First-principles data

Calculations on cubic Co₂MnMo (space group Fm3̄m, #225) with DFT-r2SCAN yield a wavelength of the reflectance dip of 540 nm and a R at the reflectance dip of 59 %.
Calculations on Zn4GaAl4 (space group I4/mmm) with DFT-r2SCAN yield a wavelength of the reflectance dip of 690 nm and a R at the reflectance dip of 76 %.
With DFT-r2SCAN, we obtain for tetragonal Pt₄ZrCa₂Ge₃ (space group P4̄m2, #115) a wavelength of the reflectance dip of 690 nm and a R at the reflectance dip of 43 %.
With DFT-r2SCAN, we obtain for tetragonal GaZn₃Pt₄La₂ (space group P4̄m2, #115) a wavelength of the reflectance dip of 510 nm and a R at the reflectance dip of 45 %.
Calculations on Zr6Ru5Ir (space group Immm) with DFT-r2SCAN yield a wavelength of the reflectance dip of 480 nm and a R at the reflectance dip of 46 %.
With DFT-r2SCAN, we obtain for cubic Al₁₆Pt₇Hf₆ (space group Fm3̄m, #225) a wavelength of the reflectance dip of 570 nm and a R at the reflectance dip of 43 %.
With DFT-r2SCAN, we obtain for BiInNbO6 (space group P42nm) a wavelength of the reflectance dip of 460 nm and a R at the reflectance dip of 14 %.
With r²SCAN+rVV10, we obtain for tetragonal La₅AsTe₄ (space group I4/mmm, #139) a wavelength of the reflectance dip of 700 nm and a R at the reflectance dip of 14 %.
Calculations on tetragonal Ga₂Zn₂Ba (space group P4/nmm, #129) with DFT-r2SCAN yield a wavelength of the reflectance dip of 630 nm and a R at the reflectance dip of 50 %.
Calculations on tetragonal Ti₈Si (space group I4/mmm, #139) with DFT-r2SCAN yield a wavelength of the reflectance dip of 540 nm and a R at the reflectance dip of 51 %.
With DFT-r2SCAN, we obtain for Sc5Pd4Al (space group P4/mmm) a wavelength of the reflectance dip of 420 nm and a R at the reflectance dip of 28 %.
With DFT-r2SCAN, we obtain for tetragonal MoV₂Ti (space group P4/mmm, #123) a wavelength of the reflectance dip of 420 nm and a R at the reflectance dip of 54 %.
Calculations on orthorhombic SnRh₂La₂ (space group Immm, #71) with DFT-r2SCAN yield a wavelength of the reflectance dip of 470 nm and a R at the reflectance dip of 47 %.
Calculations on Mg5Ag4 (space group I4/mmm) with DFT-r2SCAN yield a wavelength of the reflectance dip of 620 nm and a R at the reflectance dip of 67 %.
Calculations on hexagonal SnAl₅CaBa₄ (space group P6̄m2, #187) with DFT-r2SCAN yield a wavelength of the reflectance dip of 440 nm and a R at the reflectance dip of 49 %.